Computed values

gaseous WOBr4, name: tetrabromooxotungsten / B2GP-PLYP-D3(BJ)//ωB97X-D3(BJ) (remark: not checked against measurements) / vertical ionization energy 9.89 eV / adiabatic ionization energy (the cation is rearranged) 9.29 eV / vertical electron affinity 3.42 eV / adiabatic electron affinity 3.62 eV / anion vertical detachment energy 3.69 eV
AlMe2Cl adsorbed on bare anatase TiO2(001), coverage 0.78 per nm², reacted: split into AlCH3Cl (on O and Ti) and CH3 (on Ti), 1 Al-C bond opened / ωB97M-V//r²SCAN+rVV10 (remark: not checked against measurements; the real surface's reconstruction is left out; counts from the monomer, though the vapour can be largely dimers; other products may be lower) / reactive adsorption energy from the gas (negative if exothermic) -4.12 eV
Re (P63/mmc), Ge on Re's site at the I2 stacking fault on (0001) / PBEsol on r²SCAN geometries (remark: not checked against measurements; the reference site may not be converged) / segregation energy (on the site nearest the fault plane, negative if bound) 0.228 eV / segregation energy (on the lowest site near the fault, negative if bound) -0.006 eV
Co(tmeda)Cl2 adsorbed on Co/Si-terminated CoSi(100) precovered with 16.6 Si per nm², 1.56 nm² cell, tmeda: tetramethylethylenediamine / RPBE//rev-vdW-DF2 (remark: the same calculation in rev-vdW-DF2 missed its lab check on clean surfaces; the surface itself rearranges; the layer rearranges into a lower form than its reference; an adsorbed state may be short-lived; it binds differently on the clean surface) / change in adsorption energy from the clean surface (positive if weaker) 0.40 eV
unsupported (-111) nanosheet comprising 8 cationic layers of m-Hf0.5Zr0.5O2 (P21/c), Hf/Zr/Hf/Zr plane sequence, 4 O replaced per side per 44 Å² cell, with 2 F for every O removed / r²SCAN+rVV10 (remark: not checked against measurements) / change from the bulk in the spacing between cation layers 7 and 8 (counted from the face with the higher vacuum level) 5.0 %
tetragonal (P42/nmc) ZrO2 with Y on 6.25% of the cation sites and F on 3.12% of the anion sites, stress-free, one quasi-random Zr30Y2O62F2 cell / HSE06 on r²SCAN+rVV10 geometries (remark: not checked against measurements) / highest filled level relative to the polar Pca21 phase's (aligned at the anions) -0.18 eV / lowest empty level relative to the polar Pca21 phase's (aligned at the anions) 0.01 eV
gaseous LaCl3(C2H4)⁻, doublet, anion of: trichloro(ethylene)lanthanum / ωB97X-D3(BJ) / zero-point energy 1.436 eV
gas-phase dissociative electron attachment e⁻ + TeHPh → TeH + Ph⁻ / ωB97M-V//ωB97X-D3(BJ) (remark: not checked against measurements) / thermochemical threshold energy at 0 K 1.52 eV
amorphous Ta2O5 with 4.7 OH/nm², reaction RuCp2 → Ru(C5H5)* + C5H5* (RuCp2 = bis(cyclopentadienyl)ruthenium), lateral cell area: 1.27 nm² / r²SCAN+rVV10 (remark: not checked against measurements; one patch of a glass that a learned potential made; the slab has a lower form) / reaction energy (from the separated reactants to the adsorbed products) 0.93 eV
gas-phase dissociative ionization e⁻ + Ta(tBu)F4 → Ta(tBu)F3⁺ (rearranged) + F + 2 e⁻ / B2GP-PLYP-D3(BJ)//ωB97X-D3(BJ) (remark: not checked against measurements) / thermochemical threshold energy at 0 K 12.56 eV
Ti(N(CH3)2) adsorbed on Al-terminated Al3Ti(110) / rev-vdW-DF2 (remark: the program warned about an electronic state) / shortest bond from adsorbate Ti to surface Ti 2.49 Å / shortest bond from adsorbate Ti to surface Al 2.75 Å / shortest bond from adsorbate N to surface Al 2.01 Å / Ti-N bond length within the adsorbate 2.10 Å / longest C-N bond length within the adsorbate 1.47 Å / Ti-C bond length within the adsorbate 2.59 Å
atomic H adsorbed on TiN(111), with a full layer of O in the places of the next N, at an adsorbate coverage of 1.08 per square nanometre / RPBE (remark: not checked against measurements; an idealized termination) / adsorption energy (negative if bound) -2.24 eV / adsorption energy (against half a free H2 molecule) 0.05 eV
S_Ni substitutional defect in the first atomic layer of the Ni-terminated δ-Ni2Si(100) surface, cell edges b₀ < a₀ < c₀, S sits off the site in the optimized structure / r²SCAN+rVV10 on rescaled rev-vdW-DF2 geometries (remark: the same calculation in rev-vdW-DF2 missed its lab check on pure metals; the clean slab may be magnetic; run without spin, though it may be magnetic; metastable, as the impurity lies lower away from the site) / substitution energy (S taken from gaseous H2S minus H2, Ni returned to ferromagnetic solid Ni) -0.87 eV
non-crystalline In-Ga oxide of metal composition In:Ga = 1:5, In atom (neighbours O at 2.06, 2.15, 2.18 and 2.24 Å; nearest metal Ga at 3.04 Å; 3.74 Å from the defect) with the most spin in its sphere at an O vacancy holding one H (charge 0; as H on metal; the missing O was bonded to 3 Ga; nearest metals Ga at 1.8 Å, Ga at 2.1 Å, Ga at 2.3 Å, Ga at 3.2 Å and Ga at 3.3 Å) / r²SCAN (remark: not checked against measurements; a learned potential made the glass; it may ionize in a larger cell; this method's Ga and In couplings were 30 to 70% too small in two measured radicals; the isotropic part lacks core polarization; this form is never the stable one in HSE06) / isotropic ¹¹⁵In hyperfine coupling 2867 MHz / principal ¹¹⁵In hyperfine value (smallest in size) 2801 MHz / principal ¹¹⁵In hyperfine value (middle in size) 2812 MHz / principal ¹¹⁵In hyperfine value (largest in size) 2987 MHz
vasilite (Pd16S7), r2SCAN-relaxed structure / r²SCAN + spin-orbit coupling + Boltzmann transport with a constant mean free path (remark: the same calculation in r2SCAN missed its lab check) / apparent carrier density from the size of the mean Hall coefficient at 295 K 2.02 ×10²² cm⁻³ / Hall mobility at 295 K per nm of mean free path 1.04 cm²/(V s)
wurtzite Zn0.67Mg0.33O with Al on 12.5% of the cation sites and compensating vacancies on 6.25% of the cation sites, stress-free, one quasi-random Zn23Mg16Al6O48 cell / HSE (remark: this method missed its lab check) / calculated band gap (counting any defect levels) 3.1 eV